| crystal | symmetry | system | functional | remark | surface formation energy [J m-2] |
|---|---|---|---|---|---|
| BaPt$_{5}$ intermetallic | P6/mmm | (21$\bar{3}$1) facet | r2SCAN meta-GGA | - | 1.50 |
| molybdenum osmium boride (MoOsB$_{4}$) | Pmma | (001) facet | r2SCAN meta-GGA | - | 2.88 |
| cesium gallium antimonide (CsGa$_{6}$Sb$_{7}$) | P2$_{1}$ | (103) facet | r2SCAN+rVV10 | - | 0.71 |
| BaMgAg$_{4}$ intermetallic | Cmmm | (010) facet | r2SCAN meta-GGA | - | 0.75 |
| NaSbSeS | Cc | (100) facet | r2SCAN+rVV10 | - | 0.24 |
| Mn$_{2}$Co$_{4}$InSn intermetallic | R$\bar{3}$m | (01$\bar{1}$8) facet | r2SCAN meta-GGA | - | 1.66 |
| PON | P41 | (120) surface | r2SCAN meta-GGA | - | 1.45 |
| Li2PtSi | F-43m | (110) surface | r2SCAN meta-GGA | - | 0.96 |
| BeSiAsP | Pmm2 | (102) facet | r2SCAN meta-GGA | may be polar | 1.30 |
| BaSiC | P2 | (001) surface | r2SCAN meta-GGA | - | 0.41 |
| indium aluminum arsenide (InAl$_{4}$As$_{5}$) | P2$_{1}$ | (20$\bar{1}$) facet | r2SCAN+rVV10 | - | 0.82 |
| rhodium copper silicide (RhCuSi) | Pnma | (100) facet | r2SCAN meta-GGA | - | 1.26 |
| Pd$_{2}$CuGa intermetallic | I4/mmm | (213) facet | DFT (PBEsol) | - | 1.70 |
| Ga$_{3}$InMg$_{4}$Sb$_{4}$Se$_{4}$ | P3m1 | (11$\bar{2}$0) facet | r2SCAN+rVV10 | - | 0.60 |
| La$_{3}$TeI$_{7}$ | P3m1 | (0001) facet | r2SCAN+rVV10 | - | 0.09 |
| Mg2TeS | Pna21 | (100) surface | r2SCAN+rVV10 | - | 0.55 |
| InCl | Fm-3m | (111) surface | r2SCAN+rVV10 | perhaps lowered by a distortion | 0.12 |
| calcium cadmium sulfide (CaCdS$_{2}$) | P3m1 | (11$\bar{2}$0) facet | r2SCAN meta-GGA | - | 0.53 |
| Ag$_{2}$GeTe$_{3}$ | Cc | (021) facet | r2SCAN+rVV10 | - | 0.42 |
| Rb2CdGeS4 | Pca21 | (012) surface | r2SCAN+rVV10 | - | 0.40 |
| manganese iron germanide (MnFeGe$_{2}$) | P2$_{1}$ | (10$\bar{2}$) facet | r2SCAN meta-GGA | - | 1.06 |
| TlNbI3BrCl2 | P1 | (10-1) surface | r2SCAN+rVV10 | - | 0.17 |
| tantalum beryllium boride (TaBeB) | P$\bar{6}$m2 | (10$\bar{1}$1) facet | r2SCAN meta-GGA | - | 3.49 |
| LiGe$_{2}$Br$_{5}$ | Cm | (001) facet | r2SCAN+rVV10 | - | 0.16 |